DFT results

| compound | case | theory | remark | energy of the relaxed post-impact slab and all outgoing species at rest, relative to the initial slab plus the isolated projectile [eV] |
|---|---|---|---|---|
| clean Si(100) (p(2×2), buckled dimers) | one impact of a neutral 50 eV Ar atom, incident at 75° from the normal, on a line that passes 1.56 Å from Si at the top and 1.55 Å from Si 0.7 Å below the top, slab at 0 K | RPBE on r2SCAN geometries | not checked against measurements; one trajectory, not a mean; too near zero to tell its sign | 0.36 |